First-principles data

1. diamond cubic Si in Fd-3m, In on Si's site next to a vacancy of Si, charge -1, spin 1, about D3d symmetry, nucleus: Si with 4 Si at 2.35 to 2.36 Å, 3.91 Å from the atom with the most spin, mean of 12 alike: DD-PBE0 on HSE06 geometries local spin population from Voronoi analysis 0.019 electrons
2. monoclinic hafnium oxide in P2₁/c, hydrogen–hydrogen complex (Hᵢ–Hᵢ), charge -1, spin 1/2, about Ci symmetry, nucleus: Hf with 7 O at 2.04 to 2.25 Å, 4.39 Å from the atom with the most spin, mean of 2 alike: HSE06 (remark: this charge is never the stable one) local spin population from Voronoi analysis 0.007 electrons, d contribution to the site's PAW-sphere spin magnetisation 0.007 electrons
3. 4H-SiC in P63mc, interstitial C next to interstitial O, 4H polytype, charge +1, spin 1/2, about Cs symmetry, nucleus: Si with 4 C at 1.85 to 1.89 Å, 2.46 Å from the atom with the most spin, mean of 2 alike: HSE06 local spin population from Voronoi analysis 0.032 electrons, integrated s spin density inside the atomic PAW sphere 0.004 electrons, p-orbital spin population in the atom's PAW sphere 0.009 electrons, d contribution to the site's PAW-sphere spin magnetisation 0.008 electrons